We ran DFT-LDA on NbSe$_4$Zr [P2/m, No. 10] (uniaxially strained by +3% along [001]) and found that its near-Fermi-level density of states (DOS, window half-width ≈ 0.2 eV) is 0.491 states/eV per atom.

We ran GGA-PBEsol on ZnIn8 [I4/mmm] (at 2 GPa) and found that its near-Fermi-level density of states (DOS, window half-width ≈ 0.2 eV) is 0.420 states/eV per atom.

We ran r²SCAN on AsCuOPd [P4/nmm, No. 129] ((001) biaxial strain, ε = +0.75%) and found that its near-Fermi-level density of states (DOS, window half-width ≈ 0.2 eV) is 0.528 states/eV per atom, its energy relative to the unstrained structure is 1.012 meV/atom and its ⟨σ$_∥$⟩ (tension positive) is 1.538 GPa.

When MgTe$_2$ [R-3m, No. 166] is calculated with DFT-LDA, the near-Fermi-level density of states (DOS, window half-width ≈ 0.2 eV) is 0.192 states/eV per atom and the average Fermi velocity is 3.753 10⁵ m/s.